DFT results

formula  symmetry  method  lowest optical-branch frequency at the BZ center (negative for an imaginary mode) [1/cm]
monoclinic In3S4  C2/m, no. 12  hybrid DFT (HSE06)  58.47